formula	symmetry	method	result
rock-salt germanium(II) selenide	-	DFT (r2SCAN)	shear modulus (Hill average) 50.03 GPa; Young's modulus (Hill average) 119.0 GPa; elastic constant C11 177.5 GPa; elastic constant C12 6.93 GPa; elastic constant C44 34.48 GPa; Poisson's ratio (Hill average) 0.189
SrCaZr2O6	P4/mmm	rigid-ion Morse (force field)	shear modulus (Hill average) 98.65 GPa; Young's modulus (Hill average) 251.0 GPa; elastic constant C11 414.9 GPa; elastic constant C12 68.58 GPa; elastic constant C13 67.54 GPa; elastic constant C33 415.5 GPa